First-principles data

DFT-r2SCAN predicts that Zn4SnSe5 [No. 119] has a volume of 25.2 Å³ per atom.